Crystal & Symmetry & Method & Remark & E$_{mix}$ (ref. MnAlSi and MnAlGe, both I4mm) [meV per atom] \\
\hline
Mn$_{3}$Al$_{3}$Si$_{2}$Ge & Fmm2 & SCAN & doubtful: it includes the strain energy of another functional's geometry & 7.163 \\